First-principles data

Task: estimate the MACE-MPA-0 (machine-learned potential) result for Co2Ni2GeSi3 (space group Pm).
Answer: K0 165 GPa

Task: estimate the DFT (PBE) result for Ag3As (space group P63/mmc).
Answer: K0 79 GPa